calcium silicon nitride (CaSiN2) [Cc], gap: G0W0 / the Bethe-Salpeter equation (on r²SCAN's bands) / lowest singlet exciton binding energy from the Bethe–Salpeter equation 0.592 eV / energy offset ΔE of the lowest optically bright exciton from the lowest singlet state 54 meV / splitting between the lowest singlet and the first non-dark singlet 0.000 meV / total oscillator strength of the first bright excitonic transition 0.68 per nm³ / first bright exciton's oscillator strength in its most strongly absorbed polarisation 2.0 per nm³ / energy of the lowest singlet exciton relative to the lowest triplet 115.4 meV
CaZn2P2 [P-3m1] / r2SCAN / high-frequency dielectric constant 9.65 / lowest optical phonon frequency ω_opt(Γ) 92 cm-1 / maximum phonon frequency ω_max at Γ (with NAC) 342 cm-1 / 1/ε_∞ − 1/ε_0 0.0465
BaBeSn3 [Pm-3m] / r2SCAN / mean atomic volume 27.4 A^3/atom
HgNbO3 [P-31m] / r²SCAN+D4 / net spin moment 0.00 μB per atom